Computed values

With r2SCAN with semicore states, we obtain for an In atom (bonded to 5 O at 2.05 to 2.28 Å) in amorphous In-Zn mixed oxide with a molar In-to-Zn ratio of 2:1 (undefected host, quenched structure no. 4) (remark: such values missed their lab check, which had only other elements; a learned potential made the glass) a quadrupole coupling C_Q of ¹¹⁵In of 305 MHz.
Calculations on an In atom (bonded to 5 O at 2.08 to 2.22 Å) (the lower in coupling of 2 such) in amorphous In-Zn mixed oxide with a molar In-to-Zn ratio of 5:1 (undefected host, quenched structure no. 5) with LAK on r2SCAN geometries (remark: such values missed their lab check, which had only other elements; a learned potential made the glass) yield a quadrupole coupling C_Q of ¹¹⁵In of 240 MHz.